GaAl2PSb2 (100) surface (space group Imm2), 4.2 Å slab; MS1; calculated smallest direct gap 2.032 eV
BaS3 (100) surface (space group Aea2), 10.3 Å slab; r²SCAN; electron affinity 3.04 eV
LaZr8 (space group I4/mmm), (001) surface, 9.0 Å film; LDA (remark: doubtful: it includes the strain energy of another functional's geometry); surface energy 1.49 J/m2
Ru2Ir9Ni (space group P4/mmm), neutral antisite nickel on the ruthenium sublattice, supercell size: 48 atoms, reference: pure elements; PBEsol; defect formation energy 0.43 eV
Sc4Zr (space group C2/m), substitutional titanium impurity at the scandium site, 1/24 substitution; r²SCAN; density of states within about 0.4 eV of the Fermi level 1.458 states/eV per atom
PtPdCu2 (110) surface (space group Fm-3m), 10.5 Å slab; LDA (remark: doubtful: it includes the strain energy of another functional's geometry); surface energy 1.99 J/m2
Ti4N3 (100) surface (space group I4/mmm), 6.3 Å slab; PBEsol; surface energy 1.70 J/m2
GaAlNP (space group P-4m2), O substituting for N, 1 in 8; r²SCAN; density of states within about 0.4 eV of the Fermi level 0.061 states/eV per atom
PtAu3 (11-20) surface (space group R-3m), 4.3 Å slab; r2SCAN+SOC (remark: doubtful); density of states within about 0.2 eV of the Fermi level 0.626 states/eV per atom
PbCdSn2Te4 (010) surface (space group C2/m), 4.4 Å slab; r2SCAN+rVV10; electron affinity 3.73 eV
Cu3TaSe2Te2 (space group Cmm2), substitutional silver impurity at the copper site (site 2 of 2), 1/12 substitution; HSE06; calculated widest gap near the Fermi level 1.914 eV; calculated gap between filled and empty levels 1.914 eV
TlCuHfS3 (110) surface (space group Cmcm), 10.6 Å slab; vdW-DF3-opt2; calculated band gap 1.08 eV
Zr6IrSb2 (space group P-62m); PET-OMat-S (machine-learned potential); volume 22.0 Å³/atom
IrPtGe4 (space group I41/amd); r2SCAN-L; density of states within about 0.4 eV of the Fermi level 0.275 states/eV per atom
Ag6Cu (10-11) surface (space group R-3), 14.2 Å slab; EAM (force field); surface energy 1.17 J/m2
InGaBP3 (010) surface (space group Cm), 3.7 Å slab; r2SCAN+SOC (remark: doubtful: it includes the strain energy of another functional's geometry); surface energy 0.57 J/m2
SrPtZn (100) surface (space group P4/nmm), 4.3 Å slab; r²SCAN; surface energy 0.81 J/m2
ordered PbSnSe1.5Te0.5 (space group Amm2); r2SCAN+rVV10; mean electron mass 0.23 m_e
LiMgLa2Rh2Si4 (space group C222); HSE06; transverse speed of sound in a polycrystal 3.097 km/s; elastic Debye temperature 390.7 K
MgBi2F12 (space group P-1); evGW@r2SCAN (remark: doubtful); calculated widest gap near the Fermi level 7.488 eV
HgZn5S6 (space group P3m1), substitutional chlorine impurity at the sulfur site (site 5 of 6), 1/24 substitution; r2SCAN+D3(BJ)-ATM (remark: doubtful: the moment doesn't fit the electron count, so bands are partly filled on this k-mesh); net spin moment of the cell 0.555 μB; largest spin moment on one atom 0.029 μB
FrNaH2 (space group P4/nmm), neutral H vacancy (4-fold site), 32-atom cell, from the pure elements; HSE06 (remark: doubtful: it includes the strain energy of another functional's geometry); defect formation energy 0.95 eV
PtNiCu3 (space group Imm2); PBEsol; elastic Debye temperature 341.2 K
ordered CdTe0.5Se0.5 (space group P3m1); r²SCAN; volume 32.0 Å³/atom
ordered NaNbSe1.5S0.5 (11-20) surface (space group P3m1), 7.0 Å slab; PBEsol; work function 3.70 eV
Ru2CoNi2Al3 (space group R3m); r²SCAN; density of states within about 0.4 eV of the Fermi level 0.520 states/eV per atom; spin polarisation near the Fermi level -37.94 %; largest spin moment on one atom 2.180 μB
ZrIrCu (100) surface (space group Cmcm), 4.2 Å slab; LDA; density of states within about 0.2 eV of the Fermi level 0.758 states/eV per atom
orthorhombic SiP2 (space group Pnma), 2D sheet, thickness of 3 layers; EV93; mean electron mass 0.26 m_e
MgVI4 (space group P2/m), sheet, 2 layers; HISS; calculated band gap 4.47 eV
ZrNbNiP (space group P21/m), (010) surface, 5.3 Å film; HSE06; calculated band gap 0.00 eV
4H hexagonal Ag, substitutional tin dopant (site 1 of 2), 1/36 substitution; MACE-MPA-0 (machine-learned potential); substitution energy -0.11 eV
Hf3CuGa3 (space group C2/m), substitutional tantalum impurity at the hafnium site (9-fold site), 1/18 substitution; vdW-DF-cx (remark: doubtful: it includes the strain energy of another functional's geometry); substitution energy 0.92 eV